According to r²SCAN, BePtSe₂ [P4₂/mmc] has a calculated Eg of 0.89 eV.

At the HSE06+D3 level, chalcopyrite copper gallium sulfide shows a calculated Eg of 2.34 eV. In the lab, it shows a band gap of 2.38 eV (chalcopyrite, 298 K).

According to r²SCAN+rVV10, In₂ZrBr₆ [Fm-3m] has a calculated Eg of 2.73 eV.

According to HSE, YInP₂ [P3m1] has a calculated Eg of 1.34 eV.